HSE06 predicts that the PbSb<sub>2</sub>Te<sub>4</sub> (10-14) surface (R-3m) (Te termination above Sb, from the bulk band edges) has an ionization potential of 4.77 eV.
r2SCAN gives the (0001) surface of CsK2 (P63/mmc) (ending in K over Cs) a workfunction of 2.04 eV.
r2SCAN gives the (130) surface of Cu3Sn (Cmcm) (ending in half a plane of Sn over half a plane of Cu, Cu, Cu, 2 Cu and 2 Sn) a workfunction of 4.46 eV.
HSE06 predicts that the (C<sub>Si</sub> + H<sub>i</sub>) complex in diamond cubic Si has a pairing energy (energy released on pairing) for C<sub>Si</sub><sup>0</sup> + H<sub>i</sub><sup>+</sup> → (C<sub>Si</sub>–H<sub>i</sub>)<sup>+</sup> of 0.45 eV, a pairing energy (energy released on pairing) for C<sub>Si</sub><sup>0</sup> + H<sub>i</sub><sup>0</sup> → (C<sub>Si</sub>–H<sub>i</sub>)<sup>0</sup> of 1.17 eV and a pairing energy (energy released on pairing) for C<sub>Si</sub><sup>0</sup> + H<sub>i</sub><sup>-</sup> → (C<sub>Si</sub>–H<sub>i</sub>)<sup>-</sup> of 0.70 eV.